formula, symmetry, system, method, remark, result
the reaction MoO2Br2* + Si* → MoO2Br* + SiBr* on Si-terminated Mo3Si(110), -, -, RPBE//rev-vdW-DF2, this method puts whole depositions too far uphill, reaction energy with each species adsorbed separately -0.28 eV
V_O near an interface of HfO2/SiO2/Si(001), -, "0.8 Å into the amorphous SiO2 from interface 3, the second interface of SiO2 with HfO2, total charge +1, reaction: H in the O vacancy → the vacancy + H on a nearby anion", r²SCAN, one path at one site in one model; the products have a lower arrangement; only H's modes are counted; not checked against measurements, "ZPE correction to Ea,fwd with ordinary hydrogen (protium) -0.092 eV; ZPE(TS) − ZPE(initial state), D isotope -0.065 eV; ZPVE correction to the reverse reaction barrier with H -0.162 eV; ZPVE correction to the reverse reaction barrier with D -0.115 eV; zero-point energy contribution to ΔE of reaction, with hydrogen 0.070 eV; ZPE correction to the reaction energy (D) 0.050 eV"
HfZrO4, Pc, "Ga on Hf's site next to N on O's site, polar orthorhombic phase, Hf and Zr in alternate (001) planes, charge -2, on the O site with 2 Hf at 2.12 to 2.24 Å and 2 Zr at 2.15 to 2.26 Å", r²SCAN, "such values missed their lab check, which had only other elements; the frozen core may make Hf's shifts 10 to 20% too large", "defect-induced change in the 4f binding energy of one hafnium atom 2.8 Å from the center of the defect (initial-state model, relative to the perfect crystal) -0.67 eV"
splitting of chemisorbed SiF2CH3 into adsorbed SiFCH3 and a fluorine adatom on Si-terminated WSi2(112) with the tetragonal structure, -, -, optB88-vdW//rev-vdW-DF2, "the same calculation in rev-vdW-DF2 missed its lab check; no saddle, as the path falls straight to the products", E_max(proposed path) − E(adsorbed reactant) 0.38 eV
MoO2I2 on Si-terminated Mo5Si3(110), -, -, r2SCAN+rVV10//rev-vdW-DF2, the same calculation in rev-vdW-DF2 missed its lab check on binding energies, adsorption free energy in the harmonic approximation at 200 °C and 10 Pa -2.27 eV; adsorption free energy in the harmonic approximation at 300 °C and 10 Pa -1.97 eV; adsorption free energy in the harmonic approximation at 400 °C and 10 Pa -1.68 eV
"SiO2 (amorphous, 4.1 surface OH per nm²)", -, "O atom (bonded to C and Al, and to Si of the surface) of intact adsorbed AlMe2(OiPr), coverage 0.69 per nm²", r2SCAN+rVV10, "one small patch, and a learned potential made the glass; the surface is metastable, as it has a lower form; at best metastable, as a reacted form is lower", oxygen–carbon bond length 1.48 Å; oxygen–aluminum bond length 1.89 Å; interatomic distance of the O-Si bond (adsorbate to substrate) 1.73 Å; z − z(top heavy atom of the adsorbate-free surface) 0.3 Å
"tetragonal (P42/nmc) ZrO2 with La on 6.25% of the cation sites and compensating vacancies on 1.56% of the O sites, with the dopants filling adjacent cation planes in turn, normal to the polar phase's b axis", -, "stress-free, Zr30La2O63 cell", r2SCAN+rVV10, "this method missed its lab check; the tetragonal cell is distorted, and is tetragonal only on average", "average low-frequency dielectric constant at constant strain 41.7; ε_min^S (static, smallest principal value) 23.0; intermediate principal component of the static permittivity tensor (clamped) 47.2; highest principal static k value at fixed strain 54.7"
gaseous Pd(allyl)(OH)⁺, -, "doublet, cation of: (allyl)(hydroxo)palladium", ωB97X-D3(BJ), -, Hirshfeld charge on Pd 0.82 e; total Hirshfeld charge of the allyl fragment 0.35 e; Hirshfeld charge of the hydroxo ligand -0.17 e; Hirshfeld spin population ρ_spin(Pd) 0.65; Hirshfeld spin population on the allyl ligand 0.02; Hirshfeld spin population of the OH ligand 0.33